Simulation summary

| Crystal | Space group | Theory | Remark | Result |
|---|---|---|---|---|
| KUTiO₅ | C2/c, monoclinic | hybrid DFT (HSE06) | - | computed minimum direct energy gap 3.81 eV |
| Ca3PtP2 | Pnma | hybrid DFT (HSE06) | - | computed minimum direct energy gap 0.47 eV; computed band-gap energy (incl. SOC) 0.46 eV; computed lowest direct bandgap including spin-orbit interaction 0.51 eV |
| CuPSe3 | P42/mnm | hybrid DFT (HSE06) | - | computed minimum direct energy gap 1.54 eV; computed band-gap energy (incl. SOC) 1.47 eV |
| Ca₃MgBr₆Cl₂ | C2/m, monoclinic | r2SCAN+rVV10 | - | computed minimum direct energy gap 4.76 eV |
| SmYGeBr₂ | P3m1, trigonal | hybrid DFT (HSE06) | 4f levels left out | computed minimum direct energy gap 0.87 eV |
| Sr3(BO3)2 | R-3c | hybrid DFT (HSE06) | - | computed minimum direct energy gap 6.31 eV; computed band-gap energy (incl. SOC) 6.29 eV |
| Rb₂LiTlTe₂ | Ibam, orthorhombic | hybrid DFT (HSE06) | - | computed minimum direct energy gap 1.83 eV; computed band-gap energy (incl. SOC) 1.57 eV; computed lowest direct bandgap including spin-orbit interaction 1.68 eV |
| TiOS | P2₁/m, monoclinic | hybrid DFT (HSE06) | - | computed minimum direct energy gap 1.59 eV; computed band-gap energy (incl. SOC) 1.54 eV |
| Rb₃Pb₂NpS₆ | C2/m, monoclinic | hybrid DFT (HSE06) | - | computed minimum direct energy gap 1.43 eV |
| C₁₃H₁₆AuCl₃N₂ | P1̄, triclinic | r2SCAN+rVV10 | - | computed minimum direct energy gap 3.86 eV; computed band-gap energy (incl. SOC) 3.64 eV |
| PdIr₂S₄ | Pnma, orthorhombic | hybrid DFT (HSE06) | - | computed minimum direct energy gap 1.47 eV; computed band-gap energy (incl. SOC) 1.18 eV; computed lowest direct bandgap including spin-orbit interaction 1.44 eV |
| AgTaO₃ (silver tantalate) | Pnma, orthorhombic | hybrid DFT (HSE06) | - | computed minimum direct energy gap 3.38 eV; computed band-gap energy (incl. SOC) 3.34 eV; computed lowest direct bandgap including spin-orbit interaction 3.34 eV |
| Sb₂OS₂ (antimony oxysulfide) | P4/nmm, tetragonal | r2SCAN+rVV10 | - | computed minimum direct energy gap 0.32 eV; computed band-gap energy (incl. SOC) 0.13 eV |
| Tl₂MoCl₆ | I4/mmm, tetragonal | hybrid DFT (HSE06) | - | computed minimum direct energy gap 1.51 eV |
| KNd₃Te₈ | P2₁/c, monoclinic | hybrid DFT (HSE06) | 4f levels left out | computed minimum direct energy gap 0.92 eV; computed band-gap energy (incl. SOC) 0.66 eV; computed lowest direct bandgap including spin-orbit interaction 0.68 eV |
| KNbH₂Cl₈ | P1̄, triclinic | hybrid DFT (HSE06) | - | computed minimum direct energy gap 3.55 eV; computed band-gap energy (incl. SOC) 3.45 eV |